Calculated properties

| crystal | case | functional | remark | Zr 3d5/2 BE (vs. E_vac of the adsorbate-free surface, one-point calibration to experiment) [eV] |
|---|---|---|---|---|
| OH-terminated α-Al2O3(0001) with terminal and bridging OH densities of 5.1 and 5.1 nm⁻², respectively | Zr atom (in C9H17N2Zr; bonded to 2 N and 5 C, and to O of the surface) of the adsorbed product of the step O-H* + ZrCp(NMe2)3 → O-Zr(C5H5)(NMe2)2* + HNMe2, coverage 0.73 × 10¹⁴ cm⁻² | r2SCAN ΔSCF on r2SCAN+rVV10 geometries | its lab check passed, but had no case like this; its calibration, in a metal, may not carry over; the product may have lower forms; less sure for a transition metal in a compound | 186.89 |
| hydroxylated monoclinic ZrO2(001), with 7.5 bridging OH per nm² | Zr atom (in C9H24N3Zr; bonded to 3 N, and to 3 O of the surface) of the adsorbed product of the step O-H* + Zr(NEtMe)4 → O-Zr(NEtMe)3* + HNEtMe, coverage 0.93 per nm² | r2SCAN ΔSCF on r2SCAN+rVV10 geometries | its lab check passed, but had no case like this; its calibration, in a metal, may not carry over; the product may have lower forms; less sure for a transition metal in a compound | 185.68 |